First-principles data

At the HSE06 on r2SCAN geometries level, InGaZnO4 (R3m) with Sb on 11.1% of the Ga sites (1.4×10²¹ cm⁻³) (crystal with Ga and Zn in separate layers, periodic array of neutral dopants, at the undoped r2SCAN lattice, site symmetry m, no spin-orbit coupling) (remark: not checked against measurements; another form is close in energy, and other methods may prefer it) shows a Sb p level center in the CB above the VBM of 5.72 eV, a bottom of the Sb p level in the conduction band (above the valence band edge) of 5.56 eV, an E_top of the Sb p conduction-band level, E − E_VBM of 5.79 eV, a filling of the Sb p level in the conduction band of 0.0 % and a share on Sb of the Sb p level in the conduction band of 36 %.